Calculated properties

gaseous Ru(EtCp)(CO)⁻ (triplet, anion of: carbonyl(ethylcyclopentadienyl)ruthenium) was studied in ωB97M-V//ωB97X-D3(BJ) (remark: the singlet is spin-contaminated, so the true gap is probably about twice this), where its ΔE(triplet → singlet) excluding zero-point energy equals 0.17 eV.

The point defect C_i in AlN was studied in r²SCAN with HSE06 band edges (remark: a lower state may be missing; the host's gap may be too narrow), where its (-/2-) defect level above the top of the valence band equals 4.40 eV and its (-/2-) defect level below the bottom of the conduction band equals 1.20 eV.

Within ωB97M-V//ωB97X-D3(BJ), the gas-phase ion-pair formation e⁻ + HfPhCl3 → HfCl3⁺ + Ph⁻ + e⁻ (remark: not checked against measurements) is found to have a 0 K thermochemical limit for the reaction of 10.51 eV.

The point defect Cl_O in bixbyite In2O3 (space group Ia-3) (q = +1, defect density 1×10²⁰ cm⁻³, without phonon-carrier scattering) was studied in HSE06 (partly with r²SCAN force constants) + T-matrix and Boltzmann transport (remark: the same calculation in r2SCAN missed its lab check on dopants that give free carriers; the defect's scattering is probably a little low), where its lattice thermal conductivity κ_L at 300 K for a boundary mean free path of 20 nm equals 3.50 W/mK, its lattice thermal conductivity κ_L at 300 K for a boundary mean free path of 100 nm equals 5.63 W/mK and its lattice thermal conductivity κ_L at 300 K for a boundary mean free path of 1000 nm equals 9.29 W/mK.

scission of surface-bound CH2NH into surface-bound CH2 and NH on the Al/Ni termination of NiAl(110) was studied in rev-vdW-DF2 (remark: not checked against measurements), where its reaction energy relative to isolated adsorbed species, without coadsorbate interactions equals -0.06 eV.

Within DFT (r2SCAN), SiGe (F-43m) with Sn on 0.926% of the Si sites (2.2×10²⁰ cm⁻³) (ordered alloy, periodic array of neutral dopants, at the undoped r2SCAN lattice, no spin-orbit coupling) (remark: not checked against measurements) is found to have a folding-corrected conduction band slope dE/dk relative to the undoped band's, at the energy one electron per dopant would fill up to of 1, a spectral weight retained by the unfolded CB at the energy that one electron per dopant would fill it to of 99 %, a fraction of conduction-band weight on tin at the level one electron per dopant would fill to of 0.4 % and a host CB weight on the substitution site before doping (at E_F for one electron per dopant) of 0.4 %.

the gas-phase dissociative ionization e⁻ + GeCl2(NCMe) → GeCl(NCMe)⁺ + Cl + 2 e⁻ (NCMe: acetonitrile) was studied in r²SCAN-D4//ωB97X-D3(BJ) (remark: not checked against measurements), where its 0 K thermochemical limit for the reaction equals 10.11 eV.

Within CCSD(T)//PBE0-D3(BJ), the gas-phase reaction Zr(NMe2)3(dmp) → Zr(NMe2)3 + dmp (dmp: 3-dimethylaminopropyl) (remark: not checked against measurements) is found to have a bond dissociation energy at 298 K (as an enthalpy) of 345.4 kJ mol⁻¹.